| Compound | Method | Remark | per-path rate constant for hopping in the lowest-barrier direction at 25 °C [s⁻¹] | per-path rate constant for hopping in the lowest-barrier direction at 100 °C [s⁻¹] | per-path rate constant for hopping in the lowest-barrier direction at 250 °C [s⁻¹] | per-path rate constant for hopping in the lowest-barrier direction at 400 °C [s⁻¹] |
|---|---|---|---|---|---|---|
| a single W adatom on one layer of pseudomorphic Ir on Ru(0001) | transition-state theory on RPBE with r2SCAN+rVV10's prefactor | not checked against measurements; the added element's arrangement is assumed | 11 | 2300 | 940000 | 2.7e+07 |
| single adsorbed Cu atom on Cu(111) surface-alloyed with Sb to 25% of the top layer | transition-state theory on r2SCAN+rVV10 | not checked against measurements; the added element's arrangement is assumed | 7.2e+07 | 5.6e+08 | 5.8e+09 | 2.1e+10 |
| a single Ru adatom on Ta(110) under 1.5% of biaxial compression | transition-state theory on r2SCAN+rVV10 | not checked against measurements | 20 | 3200 | 1e+06 | 2.5e+07 |
| Pd adatom on Ag(111) | transition-state theory on PBEsol with r2SCAN+rVV10's prefactor | the same calculation in r2SCAN+rVV10 missed its lab check on barriers; only a scale, as the barrier is under 3 kT | 1.8e+11 | 2.9e+11 | 5e+11 | 6.7e+11 |